Simulation summary

According to RPBE//rev-vdW-DF2, the dissociation of adsorbed O2 into 2 O adatoms on Ru(10-15) with C2H5 preadsorbed at 5.9 nm⁻² (1.35 nm² cell) (remark: not checked against measurements; it may split as it lands; the layer rearranges into a lower form than its reference; the layer has a lower arrangement that the search missed; the search may have missed a lower arrangement of the layer) has an energy change of the surface reaction, each species adsorbed on its own of -3.51 eV. According to rev-vdW-DF2//r2SCAN+rVV10, the reaction GaMe3 → C3H8Ga* + H* (by C-H scission; GaMe3 = trimethylgallium) at a full inhibitor layer of (dimethylamino)trimethylsilane (bound by SiMe3(NMe2) → SiC5H14N* + ½ H2; 2.0 per nm²) on clean (110) surface of molybdenum (1.54 nm² cell) (remark: not checked against measurements; other bonds change too; the inhibitors move aside, over an unknown barrier) has an energy of the adsorbed products relative to the separated reactants of -1.72 eV. According to RPBE//rev-vdW-DF2, the reaction Rh(acac)3* → Rh(acac)2* + acac* on Al/Rh-terminated RhAl(110) (acac: acetylacetonate) (remark: this method puts whole depositions too far uphill) has an energy change of the surface reaction, each species adsorbed on its own of -0.82 eV. According to rev-vdW-DF2, PH3(ads) → PH2(ads) + H(ads) on the Rh(111) surface (remark: not checked against measurements) has an energy change of the surface reaction, each species adsorbed on its own of -0.82 eV. At the optB88-vdW//rev-vdW-DF2 level, the reaction Ti(N(CH3)2)(NH2)* → Ti(N(CH3)2)* + NH2* on N/Ti-terminated TiN(100) (remark: this method puts whole depositions too far uphill) shows an energy change of the surface reaction, each species adsorbed on its own of 1.91 eV. At the optB88-vdW//rev-vdW-DF2 level, cyclo[C(CHCH)CHCHCHCH]* + O* → cyclo[C(CHC)CHCHCHCH]* + OH* on Ni(111) (remark: not checked against measurements) shows an energy change of the surface reaction, each species adsorbed on its own of 0.18 eV. At the RPBE//rev-vdW-DF2 level, *CCHCH(O)CH2CC + *O → *CCCH2CH(O)CC + *OH on W(110) (remark: not checked against measurements) shows an energy change of the surface reaction, each species adsorbed on its own of 1.15 eV. According to RPBE//rev-vdW-DF2, the surface reaction CCCC(ads) → CCC(ads) + C(ads) on Si-terminated MnP-type RhSi(011) (indexed with b < a < c) (remark: not checked against measurements) has an energy change of the surface reaction, each species adsorbed on its own of 1.38 eV. According to rev-vdW-DF2//r2SCAN+rVV10, the reaction O-H* + SiH2(NEt2)2 → O-SiH2(NEt2)* + HNEt2 (SiH2(NEt2)2 = bis(diethylamino)silane) on methylated amorphous SiO2 (a model of SiOCH), with 2.8 Si-CH3 and 1.4 OH per nm² (1.45 nm² cell) (remark: not checked against measurements; one patch of a glass that a learned potential made; the slab may have a lower form) has an energy of the adsorbed products relative to the separated reactants of -1.10 eV, a ΔE, separated reactants → separated products of -0.87 eV and an E_des of the gaseous product of 0.23 eV. According to r2SCAN+rVV10//rev-vdW-DF2, the reaction SiI* + H* → HI* + Si* on Si-terminated tetragonal WSi2(112) (remark: not checked against measurements) has an energy change of the surface reaction, each species adsorbed on its own of 1.57 eV. At the HSE06-D3(BJ)//r2SCAN+rVV10 level, the reaction [C5H7O2]* + Hf(MeCp)2Me(OMe) → Me* + [C5H7O2]Hf(MeCp)2(OMe)* (Hf(MeCp)2Me(OMe) = methoxo(methyl)bis(methylcyclopentadienyl)hafnium) at a full inhibitor layer of acetylacetone (enol) (bound by Hacac + OH* → C5H7O2* + H2O; 3.3 per nm²), less one molecule per cell, on amorphous HfO2 with 6.7 OH per nm² (1.19 nm² cell) (remark: not checked against measurements; a product has no bond to the surface, and might desorb; one patch of a glass that a learned potential made) shows an energy of the adsorbed products relative to the separated reactants of 0.24 eV. According to rev-vdW-DF2, the elementary step SiH3F* → SiH3* + F* at the Co/Si-terminated (100) surface of CoSi (remark: not checked against measurements) has an energy change of the surface reaction, each species adsorbed on its own of -0.07 eV. At the HSE06-D3(BJ)//r2SCAN+rVV10 with a ωB97M-V cluster correction level, the reaction Ge2H6(g) → GeH3* + GeH3* (dissociative adsorption) at two bonded surface atoms (bare Ge and bare Ge) on otherwise hydrogen-covered silicon (110) surface (1.25 nm² cell) (remark: not checked against measurements; other bonds change too; the product isn't quite the equation's) shows a reaction energy with the separated reactants as the zero of energy, to the product of -0.75 eV. At the rev-vdW-DF2//r2SCAN+rVV10 level, the reaction O-H* + MoO2Br2 → O-MoOBr2(OH)* on amorphous WO3 with 4.1 OH per nm² (a model of tungsten's native oxide) (1.46 nm² cell) (remark: not checked against measurements; includes a surface proton's move; one patch of a glass that a learned potential made) shows a reaction energy before product desorption, relative to the separated reactants, with the surface annealed of -0.45 eV. According to optB88-vdW//rev-vdW-DF2, Al(C2H5)2* + TaBr5* -> Al(C2H5)2Br* + TaBr4* on Al-terminated Al3Ta (110) (remark: this method puts whole depositions too far uphill) has an energy change of the surface reaction, each species adsorbed on its own of -1.56 eV. According to rev-vdW-DF2//r2SCAN+rVV10, the etch step (*Si)Si(OH)3 + H2O(g) + H2O(g) → *SiH + H2O(g) + Si(OH)4(g) (H2O breaking the last Si-Si back bond, with a second H2O as the proton's relay; once the site has reacted with 2 H2O) on Si(111):H (1 H per top Si) (1.15 nm² cell) (remark: not checked against measurements; may include the relief of strain in an etched pit) has an E(separated products) − E(separated reactants) of -1.20 eV, an energy of the adsorbed products relative to the separated reactants of -1.98 eV and an energy to remove the two co-adsorbed product molecules to the gas phase of 0.78 eV. According to rev-vdW-DF2//r2SCAN+rVV10, the reaction N-H* + Ru(EtCp)(NC4H4) → N-Ru(EtCp)* + pyrrole (Ru(EtCp)(NC4H4) = (ethylcyclopentadienyl)(pyrrolyl)ruthenium) on β-Si3N4(0001) with 6.0 OH and 6.0 NH per nm² (1.50 nm² cell) (remark: not checked against measurements; other bonds change too; the slab has a lower form) has an energy of the adsorbed products relative to the separated reactants of 0.39 eV, a ΔE, separated reactants → separated products of 1.12 eV and an E_des of the gaseous product of 0.72 eV. According to RPBE//r2SCAN+rVV10, the etch step *Ir + *Br → IrBr(g) (the Ir is an adatom, and takes Br from the terrace) on Ir(111) with 1.0 Br per nm² on its terrace (1.02 nm² cell) (remark: not checked against measurements; its electronic state is in doubt; the open-shell product is less sure) has a reaction energy with the separated products as the final state of 3.63 eV. According to rev-vdW-DF2, CHCHCHO(ads) → CCHCHO(ads) + H(ads) on the Cu(111) surface (remark: not checked against measurements) has an energy change of the surface reaction, each species adsorbed on its own of 0.35 eV. According to RPBE//rev-vdW-DF2, the reaction CH3C(N)NH* → CH3C(N)N* + H* on Co(0001) (remark: not checked against measurements) has an energy change of the surface reaction, each species adsorbed on its own of 0.19 eV. At the rev-vdW-DF2 level, the reaction Ru(acac)(CO)2* → Ru(CO)2* + acac* on Al-terminated RuAl(100) (acac: acetylacetonate) (remark: this method puts whole depositions too far uphill) shows an energy change of the surface reaction, each species adsorbed on its own of -0.17 eV. According to r2SCAN+rVV10//rev-vdW-DF2, the reaction AlH(CH3)2Cl* → AlH(CH3)2* + Cl* on Al/Sc-terminated Al3Sc(111) (remark: this method puts whole depositions too far uphill) has an energy change of the surface reaction, each species adsorbed on its own of -0.14 eV. According to PBE0-D3(BJ) on r2SCAN+rVV10 geometries, the reaction B-N + NH3 → B-NH2 + H-N of one molecule with one B-N bond in amorphous sp² network of BN (lowest found in a search over such bonds) (remark: the same calculation in r2SCAN+rVV10 missed its lab check on reaction energies; the glass is a bond-switching model) has a ΔE_r with respect to the isolated gas molecule and the empty glass host (exothermic if < 0) of -2.88 eV. According to RPBE//rev-vdW-DF2, the reaction CH2NH2* → CHNH2* + H* on Ni/Si-terminated NiSi(111) (remark: not checked against measurements) has an energy change of the surface reaction, each species adsorbed on its own of -0.04 eV.